{"compound": "PdTa2", "space_group": "Fmmm", "system": "(100) face, slab thickness = 12.7 Å", "method": "MS0", "remark": "doubtful: it includes the strain energy of another functional's geometry", "surface energy per unit area [J/m²]": 2.72}
{"compound": "ZnPd4Sc2Y", "space_group": "R-3m", "system": "(11-20) face, slab thickness = 4.6 Å", "method": "r²SCAN+SOC", "remark": "doubtful: it includes the strain energy of another functional's geometry", "surface energy per unit area [J/m²]": 1.18}